Simulation summary

r²SCAN predicts that CoBO3 (space group P21/c) has a formation enthalpy of -1.87 eV per atom.
r²SCAN predicts that alpha-Zr (space group P63/mmc) has a formation enthalpy of 0.01 eV per atom.